Simulation summary

Q: What does r²SCAN give for NaCdClBr₂ (P2₁/m)?
A: The mean distance from the Na site to its 8 nearest neighbours is 3.122 Å.